Simulation summary

With r2SCAN + spin-orbit coupling, we obtain for conduction-band electrons in ordered Mg0.25Cd0.75Te [No. 215] a peak τ-scaled power factor σS²/τ at 900 K under the constraint abs(S) ≥ 100 μV K⁻¹ of 6.9 ×10¹⁰ W/(m K² s).
With r2SCAN + spin-orbit coupling, we obtain for mobile holes (h⁺) in N2SZr2 [No. 164] (remark: The undoped crystal's own electrons and holes change the coefficient by 10 μV/K or more up to 10¹⁸ per cm³ at 900 K, and the second set's often at heavier doping and lower temperature too. Those values hang on the gap, and on giving electrons and holes the same relaxation time. r2SCAN usually makes a gap too narrow. HSE06 gives these bands a gap of 1.42 eV) a (PF/τ)_max (300 K) of 2.8 ×10¹⁰ W/(m K² s), a (PF/τ)_max (600 K) of 9.5 ×10¹⁰ W/(m K² s) and a (PF/τ)_max (900 K) of 20 ×10¹⁰ W/(m K² s).